First-principles data

hybrid DFT (HSE06) gives ScBeAlC2 (P2/m) a calculated least direct gap of 0.93 eV.
Our DFT code (PBEsol) predicts that SiC: 4H-SiC with 3 C removed, structure d7bedb has an energy from the start of 0.36 eV.
r2SCAN+rVV10 gives SrS2 (I4/mcm) an energy of formation of -1.66 eV per atom.
DFT (r2SCAN) predicts that the (111) surface of Pt5InP (P4/mmm) has a work function of 5.05 eV.
VASP (PBEsol with hybrid band edges) gives BAs, doped with 10^18.8 cm⁻³ Be, grown at 900 °C with anion share 1 a log10 of the holes per cm³ of 18.80 and a supersaturation of -0.199 eV.
DFT (r2SCAN) gives tetragonal lithium metaborate a strongest infrared line of 855 cm⁻¹, a strength of the strongest infrared line of 993 km/mol per formula unit, a strength per volume of all the infrared lines of 119.39 km/mol per Å³ and a highest vibration at Γ, without the longitudinal shift of 969 cm⁻¹.
DFT (r2SCAN) predicts that Zr6Pd11 (C2/m) has a density of 9.67 g/cm³, an energy above competing phases of 31 meV/atom, a cohesive energy of 5.42 eV/atom and a states at Fermi level of 0.44 per eV per atom.
optB86b-vdW gives CsAs4O6Br (P6/mmm) a volume of 19.3 Å³ per atom.